Calculated properties

| compound | space group | case | theory | remark | pressure coefficient of the (-1/-2) charge transition level with respect to the valence band edge [meV/GPa] | pressure derivative of the (-1/-2) level depth below the conduction-band minimum [meV/GPa] |
|---|---|---|---|---|---|---|
| α-quartz SiO$_{2}$ | P3$_{2}$21 | Al$_{\mathrm{Si}}$-Mg$_{\mathrm{Si}}$ complex, in its lowest form at each charge | DD-r2SCAN | the pair may not be bound; depends on the cell's size; its two charges lie on unlike sites or axes; not checked against measurements | -30 | 159 |